Simulation summary

C12H19NO6 (P2_1, #4) | HSE06 | calculated least direct gap 5.09 eV | calculated band gap with spin-orbit coupling 5.09 eV